N in place of O at the head-to-tail 90° domain wall on (101) in tetragonal PbTiO3, charge -1, defect at (0.5, 0.5, 0) of the non-polar parent's cell, one defect per 89 Å² of wall | PBEsol on r2SCAN+rVV10 geometries (remark: not checked against measurements; the periodic cell distorts the wall's potential step; uncorrected for its images' field, which can attract the wall; a lower bound) | maximum cumulative energy rise as the domain wall passes the defect, easier direction: 0.101 eV | ΔE_barrier for the DW to pass the defect, overall, harder direction: 0.102 eV
aluminum replacing zirconium paired with a vacancy of oxygen at the 180-degree domain wall on (010) in polar orthorhombic (Pca21) ZrO2, with the tetragonal pattern kept and the polar layers in register, charge +1, defect at (0, 0, 0) and (0.25, -0.25, -0.25) of the non-polar parent's cell, 3-fold O site, one defect per 54 Å² of wall, wall moving with oxygen staying in its cation tetrahedron | LDA on r2SCAN+rVV10 geometries (remark: not checked against measurements; the wall slides freely from some places; uncorrected for its images' field, which can attract the wall) | maximum cumulative energy rise as the domain wall passes the defect, easier direction: 0.394 eV | ΔE_barrier for the DW to pass the defect, overall, harder direction: 0.441 eV
substitutional Gd_Hf defect at the (110) 180° domain wall of Pca2_1 Hf0.5Zr0.5O2, with the tetragonal pattern reversed and the polar layers in register, cations ordered in planes that alternate along c, charge -1, defect at (0, 0, 0) of the non-polar parent's cell, one defect per 74 Å² of wall, wall moving with oxygen crossing the cation plane | PBEsol on r2SCAN+rVV10 geometries (remark: not checked against measurements; depends on the cell's width; uncorrected for its images' field, which can attract the wall) | maximum cumulative energy rise as the domain wall passes the defect, easier direction: 0.320 eV | ΔE_barrier for the DW to pass the defect, overall, harder direction: 0.366 eV
substitutional Al on the Hf site paired with one oxygen vacancy at the head-to-tail 90° (011) domain wall in Pca2₁ HfO2, a twin that exchanges b and c, by the operation (a,c,b), charge +1, defect at (0.5, 0, 0.5) and (0.25, -0.25, 0.75) of the non-polar parent's cell, 3-fold O site, one defect per 74 Å² of wall, wall moving with oxygen staying in its cation tetrahedron | HSE06 on r2SCAN+rVV10 geometries (remark: not checked against measurements; the periodic cell distorts the wall's potential step; the wall slides freely from some places; only estimated from the clean wall's barrier; uncorrected for its images' field, which can attract the wall) | maximum cumulative energy rise as the domain wall passes the defect, easier direction: 0.479 eV | ΔE_barrier for the DW to pass the defect, overall, harder direction: 1.406 eV
Fe in place of Ti paired with a vacancy of O at the 180° domain wall on (110) in tetragonal PbTiO3, with a and b clamped to SrTiO3, charge +1, defect at (0.5, 0.5, 0.5) and (0.5, 0.5, 0) of the non-polar parent's cell, one defect per 91 Å² of wall | PBEsol on r2SCAN+rVV10 geometries (remark: not checked against measurements; the wall slides freely from some places; uncorrected for its images' field, which can attract the wall) | maximum cumulative energy rise as the domain wall passes the defect, easier direction: 0.499 eV | ΔE_barrier for the DW to pass the defect, overall, harder direction: 0.773 eV
substitutional Mg_Hf defect at the (100) 180° domain wall of Pca2_1 Hf0.5Zr0.5O2, with the tetragonal pattern reversed and the polar layers in register, cations ordered in planes that alternate along c, charge -2, defect at (0, 0, 0) of the non-polar parent's cell, one defect per 51 Å² of wall, wall moving with oxygen crossing the cation plane | r2SCAN+rVV10 (remark: not checked against measurements; the wall slides freely from some places; uncorrected for its images' field, which can attract the wall) | maximum cumulative energy rise as the domain wall passes the defect, easier direction: 0.374 eV | ΔE_barrier for the DW to pass the defect, overall, harder direction: 0.474 eV